First-principles data

Q: What does r²SCAN+rVV10 give for a free-standing (001) film of 6 cation layers cut from antipolar orthorhombic (Pbca) Hf0.5Zr0.5O2 (indexed on a 10.0 × 5.2 × 5.1 Å cell, Hf and Zr in alternate planes, bare) (remark: not checked against measurements)?
A: The surface energy σ (mean of both faces) is 2.1 J/m^2, the energy difference E − E$_m$ (m: bulk monoclinic P21/c phase) is 604.0 meV per cation, the bulk energy difference ΔE, parent phase minus monoclinic (P21/c) phase is 22.0 meV per cation and the absolute electrostatic potential energy difference between the vacuum regions on either side of the slab is 0.00 eV.

Task: estimate the r²SCAN+rVV10 result for a vacuum-separated HfO$_2$ (101) slab containing 8 cation layers and constructed from the monoclinic structure (space group P21/c) (H$_2$O adsorbed on both faces, 2 per 41 Å² on each) (remark: this method missed its lab check).
Answer: surface energy σ (mean of both faces, relative to the crystal and free H2O at 0 K) 0.5 J/m^2 and ΔE per adsorbed H$_2$O with respect to the clean film (negative when adsorption is favored) -2.104 eV

Q: What does PBEsol on r²SCAN+rVV10 geometries give for a free-standing (-111) film of 5 cation layers cut from monoclinic (P21/c) ZrO2 (with 4 × (O replaced by 2 F) on each face per 44 Å² cell) (remark: not checked against measurements)?
A: The surface energy σ (mean of both faces, relative to the crystal and free HF and H2O at 0 K) is -1.0 J/m^2, the energy measured from bulk monoclinic (P21/c) and reservoirs of free HF and H$_2$O at 0 K is -275.5 meV per cation, the total-energy change per oxygen atom of the bare film replaced by 2 F, with uptake of HF and release of H$_2$O (exothermic if negative) is -1.438 eV and the absolute electrostatic potential energy difference between the vacuum regions on either side of the slab is 0.00 eV.